Task: estimate the LAK on r²SCAN geometries result for a Zn atom (bonded to 5 O; to 4 O without the defect; 3.68 Å from the defect) at an O vacancy holding two H (charge +2; as one H on metal and a hydroxyl; the missing O was bonded to 2 In, 1 Ga and 1 Zn; nearest metals Ga at 1.9 Å, Zn at 2.1 Å, In at 2.3 Å, In at 2.5 Å and Zn at 3.3 Å) in amorphous InGaZnO4 (cooled at 3 K/ps) (remark: such values missed their lab check; a learned potential made the glass).
Answer: ⁶⁷Zn NQCC (C_Q) 32.6 MHz